Calculated properties

A C atom (in C6H15InN; bonded to 2 H and 2 C) of reacted (3-dimethylaminopropyl)dimethylindium (split into C6H15InN (on Cu) and CH3 (on Cu)) on pristine copper (111) substrate (coverage 1.14 × 10¹⁴ cm⁻²) was studied in r2SCAN on r2SCAN+rVV10 geometries (remark: other products may be lower), where its Q<sub>Bader</sub> of C (ground state) equals 0.07 e, its Bader charge on core-ionised C, counting the hole's positive charge equals -1.07 e and its adsorbate's uptake of Bader electrons in response to core ionisation (overstates the charge transfer) equals 0.59.

Within r2SCAN on r2SCAN+rVV10 geometries, a C atom (in C3H12HfN3; bonded to 3 H and N) of the adsorbed product of the step N-Hf(NH2)(NEtMe)2* + NH3 → N-Hf(NH2)2(NEtMe)* + HNEtMe (earlier: Hf(NEtMe)4 binds at N-H and loses NEtMe as HNEtMe, then NH3 replaces the grafted group's NEtMe with NH2, releasing HNEtMe) on β-Si<sub>3</sub>N<sub>4</sub>(0001) surface with 6.0 NH<sub>2</sub> and 6.0 NH groups per nm² (coverage 0.67 × 10¹⁴ cm⁻²) (remark: the product may have lower forms) is found to have a Q<sub>Bader</sub> of C (ground state) of 0.37 e, a Bader charge on core-ionised C, counting the hole's positive charge of -0.77 e and an adsorbate's uptake of Bader electrons in response to core ionisation (overstates the charge transfer) of 0.12.

Within r2SCAN on r2SCAN+rVV10 geometries, a C atom (in a molecule with no bond to the surface; bonded to 3 H and C) of intact adsorbed EtCOOH on silanol-terminated SiO<sub>2</sub> (α-cristobalite, (101) face) with 4.9 single ≡Si–OH sites per nm² (coverage 0.61 × 10¹⁴ cm⁻²) is found to have a Q<sub>Bader</sub> of C (ground state) of 0.01 e, a Bader charge on core-ionised C, counting the hole's positive charge of -1.14 e and an adsorbate's uptake of Bader electrons in response to core ionisation (overstates the charge transfer) of 0.05.

A C atom (in C14H17Ru; bonded to H, 2 C and Ru, and to Ru of the surface; one of 2 alike) of the adsorbed product of the step Ru(EtCp)2 → C14H17Ru* + H* (Ru(EtCp)2 dissociates at a C-H bond of an ethyl's CH3) on bare Ru(0001) (coverage 0.99 per nm²) was studied in r2SCAN on r2SCAN+rVV10 geometries (remark: the product may have lower forms), where its Q<sub>Bader</sub> of C (ground state) equals -0.20 e, its Bader charge on core-ionised C, counting the hole's positive charge equals -1.23 e, its adsorbate's uptake of Bader electrons in response to core ionisation (overstates the charge transfer) equals 0.69 and its CLS_max − CLS_min for C 1s over like atoms (initial state) equals 0.10 eV.